Task: estimate the ωB97M-V/SMD//B3LYP-D4 result for OH⁻-mediated Si–N bond breaking in the Si(NHSiH₃)(OH)₂-NHSiH₃ cluster model of silicon nitride in water (associative attack at 1 molar etchant, with 3 more water molecules included explicitly) (remark: this method missed its lab check; ωB97M-V's Si-N barriers are far below those from measured etch rates).
Answer: in vacuo electronic energy contribution to the free energy of activation at 25 °C 22.3 kJ/mol, continuum solvation component of the Gibbs free energy barrier at 25 °C 27.7 kJ/mol, ΔZPE term of the free-energy barrier ΔG‡ at 25 °C 3.4 kJ/mol, ΔH_therm contribution to ΔG‡(25 °C) -6.8 kJ/mol and −TΔS contribution to ΔG‡ at 25 °C 17.0 kJ/mol